Simulation summary

SrSb2O6(10-11) on cubic C(110) by r2SCAN+rVV10 => shortest distance across 1.37 Å
I41/amd Mo2N(001) on Pnma SrZrO3(010) by r2SCAN+rVV10 (remark: this method failed a lab check: work of separation) => work of separation 2.56 J/m²
tetragonal Ni3Be2Zn2 (space group I4/mmm) by r2SCAN => volume 10.3 Å³ per atom
bilayer FeTe by r2SCAN+rVV10 => normal stiffness 39.7 GPa/nm, shear stiffness 27.6 GPa/nm, gap between the layers' outermost nuclei 3.18 Å
tetragonal ScZr5Al2 (space group P4/mmm) by r2SCAN (remark: the magnetic order is undecided) => net magnetic moment 0.07 μB per atom
NdMg2Si2 (space group P4/mmm) by r2SCAN => bulk modulus 72 GPa
ML ZrSe2/Sc(0001) interface by r2SCAN+rVV10 (remark: the sheet didn't stay whole) => unrelaxed work of separation 2.27 J/m², spacing 2.19 Å, work function of the contact 3.75 eV, change of vacuum level on adding the sheet 1.33 eV
NaMgF3(010)/Bi2TeO6(010) by r2SCAN+rVV10 with HSE06 band edges => valence offset (film less substrate) -2.47 eV, conduction offset (film less substrate) 4.18 eV